DFT results

C12H12O4 (C2/m), at p = 4.5 GPa | DD-r2SCANH | calculated bandgap: 7.31 eV
MoOs3 (Pmmn) | OFR2 | calculated bandgap: 0.00 eV
C2H6N10S2 (P-1), -0.5% biaxial strain in the (001) plane | HSE06+D3 | calculated bandgap: 3.44 eV
GeP2O6F2 (P-3), on the lattice of SnP2O6F2 | LDA | calculated bandgap: 4.44 eV